Computed values

At the DFT-PBEsol level, the Mg-Al compound MgAl3 (Cmmm, orthorhombic) (+3% (001) biaxial strain, out-of-plane dimension fixed) shows a min. optical phonon freq. at Γ (imag. as negative) of 84.22 cm-1.
According to vdW-DF2, Mo1 Se1 Te1 (R3m, rhombohedral) (under +2.25% shear between [1-100] and [11-20]) has a min. optical phonon freq. at Γ (imag. as negative) of 120.7 cm-1.
According to PET-MAD-S 1.6 (machine-learned potential), Y2ScInN4 (P2/m) has a min. optical phonon freq. at Γ (imag. as negative) of 108.9 cm-1.
According to DFT-PBEsol, B1 In3 P4 (P-43m, cubic) has a min. optical phonon freq. at Γ (imag. as negative) of 69.54 cm-1 and an optical birefringence (extraordinary minus ordinary) of 0.000.